La2Ir3Ni (R-3m); PBEsol+DMFT (remark: doubtful: differences from other cells or methods may come from unequal k-meshes, smearings or other settings); mass enhancement of the quasiparticles: 1.112